First-principles data

When a C atom (in C12H29N3Ta; bonded to 2 H, N and C; one of 4 alike) of the adsorbed product of the step N-H* + Ta(NtBu)(NEt2)3 → N-Ta(NtBu)(NEt2)2* + HNEt2 on NH<sub>2</sub>- and NH-covered beta-phase Si<sub>3</sub>N<sub>4</sub>(0001) (6.0 and 6.0 per nm², respectively) (at a coverage of 0.67/nm²) is calculated with r²SCAN ΔSCF on r²SCAN+rVV10 geometries (remark: its lab check passed, but had no case like this; the product may have lower forms), the E<sub>B</sub>(C 1s) (adsorbate-free surface E<sub>vac</sub> = 0, calibrated to one experimental line) is 290.00 eV.
When a C atom (in C2H6Al; bonded to 3 H and Al; C-Al 1.95 Å) of the adsorbed product of the step O-H* + AlMe3 → O-AlMe2* + CH4 on hydroxylated anatase TiO<sub>2</sub>(001) slab with 4.7 terminally bound OH per nm² of surface (at a coverage of 0.78/nm²) is calculated with HSE06 ΔSCF on r²SCAN+rVV10 geometries (remark: its lab check passed, but had no case like this; the real surface's full reconstruction is left out; the product may have lower forms), the E<sub>B</sub>(C 1s) (adsorbate-free surface E<sub>vac</sub> = 0, calibrated to one experimental line) is 288.07 eV.
We ran r²SCAN ΔSCF on r²SCAN+rVV10 geometries on a C atom (bonded to 3 H and C; one of 2 alike) of intact adsorbed iPrOH on hydroxyl-covered monoclinic HfO<sub>2</sub>(001) with a bridging OH density of 7.6 × 10¹⁴ cm⁻² (at a coverage of 0.95/nm²) (remark: its lab check passed, but had no case like this) and found that its E<sub>B</sub>(C 1s) (adsorbate-free surface E<sub>vac</sub> = 0, calibrated to one experimental line) is 290.49 eV.
We ran r²SCAN ΔSCF on r²SCAN+rVV10 geometries on a C atom (in C2H5Zn; bonded to 2 H, C and Zn) of the adsorbed product of the step O-H* + ZnEt2 → O-ZnEt* + C2H6 on Si0.5Ge0.5(100), with OH on each dimer's Si and H on its Ge, on alternate sides of the row (coverage 0.82 per nm²) (remark: its lab check passed, but had no case like this; one random arrangement of the alloy; the product may have lower forms) and found that its E<sub>B</sub>(C 1s) (adsorbate-free surface E<sub>vac</sub> = 0, calibrated to one experimental line) is 288.93 eV.
When a C atom (in C6H17HfN2O; bonded to 3 H and N; one of 2 alike) of the adsorbed product of the step O-Hf(NEtMe)3* + H2O → O-Hf(NEtMe)2(OH)* + HNEtMe (earlier: Hf(NEtMe)4 binds at O-H and loses NEtMe as HNEtMe) on hydroxylated monoclinic ZrO2(001), with 7.5 bridging OH per nm² (coverage 0.93 per nm²) is calculated with r²SCAN ΔSCF on r²SCAN+rVV10 geometries (remark: its lab check passed, but had no case like this; the product may have lower forms), the E<sub>B</sub>(C 1s) (adsorbate-free surface E<sub>vac</sub> = 0, calibrated to one experimental line) is 290.18 eV.
We ran PBEsol ΔSCF on r²SCAN+rVV10 geometries on a C atom (bonded to 3 H and Hf, and to Si of the surface) of intact adsorbed HfCp2Me2 on dried a-SiO<sub>2</sub> with strained, exposed Si atoms and 1.4 free OH groups per nm² (at a coverage of 0.69/nm²) (remark: its lab check passed, but had no case like this; one small patch, and a learned potential made the glass; the surface is metastable, as it has a lower form; partly dissociated, with a bond stretched by over 18%; at best metastable, as a reacted form is lower) and found that its E<sub>B</sub>(C 1s) (adsorbate-free surface E<sub>vac</sub> = 0, calibrated to one experimental line) is 291.05 eV.
When a C atom (in C5H5Mg; bonded to H, 2 C and Mg; one of 5 alike) of the adsorbed product of the step O-H* + MgCp2 → O-Mg(C5H5)* + CpH on hydroxylated wurtzite-phase ZnO(10-10) carrying 3.0 terminal and 3.0 bridging OH with 3.0 co-adsorbed H<sub>2</sub>O per nm² (at a coverage of 0.75/nm²) is calculated with r²SCAN ΔSCF on r²SCAN+rVV10 geometries (remark: its lab check passed, but had no case like this; the product may have lower forms), the E<sub>B</sub>(C 1s) (adsorbate-free surface E<sub>vac</sub> = 0, calibrated to one experimental line) is 288.27 eV.
We ran RPBE ΔSCF on r²SCAN+rVV10 geometries on a C atom (bonded to 3 H and N; one of 6 alike) of intact adsorbed Sb(NMe2)3 on clean Cu(111) (at a coverage of 1.14/nm²) (remark: its lab check passed, but had no case like this) and found that its C 1s binding energy (referenced to the Fermi level, calibrated to one measured line) is 284.96 eV.
When a C atom (in C12H9Co2O6; bonded to C and 2 Co, and to 2 Ru of the surface) of reacted dicobalt hexacarbonyl tert-butylacetylene (split into C12H9Co2O6 (on O and Ru) and H (on Ru)) on 0.25 ML O(hcp)/Ru(0001)-(2×2) (at a coverage of 0.57/nm²) is calculated with RPBE ΔSCF on r²SCAN+rVV10 geometries (remark: its lab check passed, but had no case like this; other products may be lower), the C 1s binding energy (referenced to the Fermi level, calibrated to one measured line) is 283.99 eV.
When a C atom (bonded to 3 C and Ru; one of 2 alike) of intact adsorbed (2,4-dimethylpentadienyl)(ethylcyclopentadienyl)ruthenium on clean Mo(110) (at a coverage of 0.89/nm²) is calculated with r²SCAN ΔSCF on r²SCAN+rVV10 geometries (remark: its lab check passed, but had no case like this; partly dissociated, with a bond stretched by over 18%), the C 1s binding energy (referenced to the Fermi level, calibrated to one measured line) is 284.88 eV.
We ran HSE06 ΔSCF on r²SCAN+rVV10 geometries on a C atom (in C5HF6O2; bonded to O and 2 C, and to N of the surface) of reacted hexafluoroacetylacetone (enol) (split into C5HF6O2 (on Ga and N) and H (on N)) on bare GaN(10-10) (coverage 1.01 per nm²) (remark: its lab check passed, but had no case like this; other products may be lower) and found that its E<sub>B</sub>(C 1s) (adsorbate-free surface E<sub>vac</sub> = 0, calibrated to one experimental line) is 292.70 eV.
When a C atom (bonded to 2 H, C and Ru, and to W of the surface) of intact adsorbed RuCpEt(CO)2 on clean W(110) (at a coverage of 0.88/nm²) is calculated with PBEsol ΔSCF on r²SCAN+rVV10 geometries (remark: its lab check passed, but had no case like this), the C 1s binding energy (referenced to the Fermi level, calibrated to one measured line) is 284.18 eV.
When a C atom (in CH3Ga; bonded to 3 H and Ga) of the adsorbed product of the step O-H* + O-GaMe2* → (O)2GaMe* + CH4 (earlier: GaMe3 binds at O-H and loses Me as CH4) on hydroxylated (010) surface of β-Ga<sub>2</sub>O<sub>3</sub> with OH densities of 5.8 nm⁻² (terminal) and 5.8 nm⁻² (bridging) (at a coverage of 0.73/nm²) is calculated with r²SCAN ΔSCF on r²SCAN+rVV10 geometries (remark: its lab check passed, but had no case like this; the product may have lower forms), the E<sub>B</sub>(C 1s) (adsorbate-free surface E<sub>vac</sub> = 0, calibrated to one experimental line) is 288.51 eV.
When a C atom (in C2H6N; bonded to 3 H and N; one of 2 alike) of reacted ZrCp(NMe2)3 (split into C9H17FN2Zr (with F from the slab, on F) and C2H6N (on Si)) on (2×1)-reconstructed Si(100) surface with each dimer atom capped by one F (at a coverage of 0.85/nm²) is calculated with r²SCAN ΔSCF on r²SCAN+rVV10 geometries (remark: its lab check passed, but had no case like this; other products may be lower), the E<sub>B</sub>(C 1s) (adsorbate-free surface E<sub>vac</sub> = 0, calibrated to one experimental line) is 291.02 eV.
We ran r²SCAN ΔSCF on r²SCAN+rVV10 geometries on a C atom (bonded to 3 H and Al; one of 2 alike) of intact adsorbed AlHMe2 on bare TiN(100) (coverage 0.86 per nm²) (remark: its lab check passed, but had no case like this; the hole is probably overscreened in this small cell) and found that its C 1s binding energy (referenced to the Fermi level, calibrated to one measured line) is 284.66 eV.
We ran HSE06 ΔSCF on r²SCAN+rVV10 geometries on a C atom (bonded to O, and to Ge of the surface) of intact adsorbed CO on unpassivated germanium (100) in the p(2×2) tilted-dimer structure (at a coverage of 0.78/nm²) (remark: less sure, as electrons probably drifted into a level that the hole pulls down) and found that its E<sub>B</sub>(C 1s) (adsorbate-free surface E<sub>vac</sub> = 0, calibrated to one experimental line) is 291.99 eV.
When a C atom (in C2H5S; bonded to 2 H, C and S) of reacted EtSH (split into C2H5S (on Y) and H (on O)) on bixbyite-phase Y<sub>2</sub>O<sub>3</sub>(111) after hydroxylation, with 3.1 OH/nm² in bridging positions (at a coverage of 0.52/nm²) is calculated with PBEsol ΔSCF on r²SCAN+rVV10 geometries (remark: its lab check passed, but had no case like this; other products may be lower), the E<sub>B</sub>(C 1s) (adsorbate-free surface E<sub>vac</sub> = 0, calibrated to one experimental line) is 289.31 eV.
When a C atom (in C5H7O2, which has no bond to the surface; bonded to 3 H and C; one of 2 alike) of reacted acetylacetone (enol) (split into C5H7O2 (with no bond to the surface) and H (on N)) on (10-10) surface of AlN with one NH<sub>2</sub> group bound to each outermost aluminum atom and one hydrogen atom to each outermost nitrogen atom (at a coverage of 1.08/nm²) is calculated with HSE06 ΔSCF on r²SCAN+rVV10 geometries (remark: its lab check passed, but had no case like this; other products may be lower), the E<sub>B</sub>(C 1s) (adsorbate-free surface E<sub>vac</sub> = 0, calibrated to one experimental line) is 289.34 eV.
We ran HSE06 ΔSCF on r²SCAN+rVV10 geometries on a C atom (in C12H33HfN4; bonded to 2 H, N and C; C-N 1.49 Å, C-C 1.52 Å; one of 2 alike) of reacted Hf(NEtMe)4 (turned into C12H33HfN4 (with H from the slab, on O)) on hydroxylated bixbyite In2O3(111), with 3.4 bridging OH per nm² (coverage 0.56 per nm²) (remark: its lab check passed, but had no case like this; other products may be lower) and found that its E<sub>B</sub>(C 1s) (adsorbate-free surface E<sub>vac</sub> = 0, calibrated to one experimental line) is 290.44 eV.
When an added C atom (bonded to 3 W at 2.09 to 2.21 Å and 2 Hf at 2.23 to 2.38 Å; 1.4 Å outside the electrode's outer plane) at C on O's site (1.4 Å outside the electrode's outer plane) in a stack of monoclinic-phase HfO<sub>2</sub>(010) between two W(110) electrodes is calculated with r²SCAN ΔSCF (remark: atoms' shifts narrowly missed their lab check; one small model of the interface; atoms move off their sites; the oxide's binding energies are probably too high), the C 1s BE (vs. E<sub>F</sub>, calibrated to one measured line) is 282.51 eV.
When a C atom (in a molecule with no bond to the surface; bonded to 3 H and C; one of 4 alike) of intact adsorbed SiH3(NiPr2) on amorphous InGaZnO<sub>4</sub> with 6.9 OH groups/nm² (at a coverage of 0.86/nm²) is calculated with PBEsol ΔSCF on r²SCAN+rVV10 geometries (remark: its lab check passed, but had no case like this; one small patch, and a learned potential made the glass; the surface is metastable, as it has a lower form), the E<sub>B</sub>(C 1s) (adsorbate-free surface E<sub>vac</sub> = 0, calibrated to one experimental line) is 289.61 eV.
We ran HSE06 ΔSCF on r²SCAN+rVV10 geometries on a C atom (in C4H13AlN; bonded to 2 H, N and C) of the adsorbed product of the step O-H* + AlH3(NEtMe2) → O-AlH2(NEtMe2)* + H2 on hydroxylated α-Al2O3(0001), with 15.3 bridging OH per nm² (coverage 0.73 per nm²) (remark: its lab check passed, but had no case like this; the product may have lower forms) and found that its E<sub>B</sub>(C 1s) (adsorbate-free surface E<sub>vac</sub> = 0, calibrated to one experimental line) is 290.27 eV.
We ran r²SCAN ΔSCF on r²SCAN+rVV10 geometries on a C atom (in C4H10NSi; bonded to 2 H and Si, and to 2 Ti of the surface) of reacted SiMe2(NMe2)2 (split into C4H10NSi (on Ti), 2 × H (on Ti) and C2H6N (on Ti)) on clean Ti(0001) (at a coverage of 0.84/nm²) (remark: its lab check passed, but had no case like this; other products may be lower) and found that its C 1s binding energy (referenced to the Fermi level, calibrated to one measured line) is 283.65 eV.
When a C atom (bonded to F and 2 C; one of 2 alike) of intact adsorbed hexafluorobutadiene on clean GaAs(110) surface (at a coverage of 0.74/nm²) is calculated with PBEsol ΔSCF on r²SCAN+rVV10 geometries (remark: its lab check passed, but had no case like this; less sure, as electrons probably drifted into a level that the hole pulls down), the E<sub>B</sub>(C 1s) (adsorbate-free surface E<sub>vac</sub> = 0, calibrated to one experimental line) is 291.86 eV.
When a C atom (bonded to 3 H and N; C-N 1.46 Å; one of 5 alike) of intact adsorbed SiH(NMe2)3 on clean C54-TiSi<sub>2</sub>(001) (at a coverage of 0.64/nm²) is calculated with PBEsol ΔSCF on r²SCAN+rVV10 geometries (remark: its lab check passed, but had no case like this; the thin slab distorts; the surface is metastable, as it has a lower form; the hole is probably overscreened in this small cell), the C 1s binding energy (referenced to the Fermi level, calibrated to one measured line) is 286.34 eV.
We ran RPBE ΔSCF on r²SCAN+rVV10 geometries on a C atom (bonded to H, 2 C and Hf) of intact adsorbed HfCp(NMe2)3 on pristine CoSi<sub>2</sub>(111) terminated by a complete Si–Co–Si triple layer (at a coverage of 0.91/nm²) (remark: its lab check passed, but had no case like this; partly dissociated, with a bond stretched by over 18%; the hole is probably overscreened in this small cell; a charge-transfer final state, so the main line may lie higher) and found that its C 1s binding energy (referenced to the Fermi level, calibrated to one measured line) is 284.08 eV.
When a surface C atom (bonded to 3 C, and to Si of the adsorbate; 0.2 Å above the adsorbate-free surface's top heavy atom) beside reacted SiMe3(NMe2) (split into C4H12NSi (on C) and CH3 (on C)) on clean, symmetrically dimerized (2×1) diamond(100) surface (at a coverage of 0.99/nm²) is calculated with PBEsol ΔSCF on r²SCAN+rVV10 geometries (remark: its lab check passed, but had no case like this; other products may be lower), the E<sub>B</sub>(C 1s) (adsorbate-free surface E<sub>vac</sub> = 0, calibrated to one experimental line) is 290.32 eV and the C 1s BE shift from the substrate signal is -0.75 eV.
When a C atom (in CH2O; bonded to 2 H and O, and to 2 Ta of the surface) of the adsorbed product of the step OMe* → H2C=O* + H* (earlier: OMe is adsorbed alone) on bare Ta(110) (coverage 0.81 per nm²) is calculated with r²SCAN ΔSCF on r²SCAN+rVV10 geometries (remark: the product may have lower forms), the C 1s binding energy (referenced to the Fermi level, calibrated to one measured line) is 285.24 eV.
We ran r²SCAN ΔSCF on r²SCAN+rVV10 geometries on a C atom (bonded to 3 H and N; one of 3 alike) of intact adsorbed NMe3 on bare NiSi(010), in the setting Pnma, whose b is the shortest axis (coverage 0.89 per nm²) (remark: its lab check passed, but had no case like this; the thin slab distorts; the surface is metastable, as it has a lower form) and found that its C 1s binding energy (referenced to the Fermi level, calibrated to one measured line) is 286.30 eV.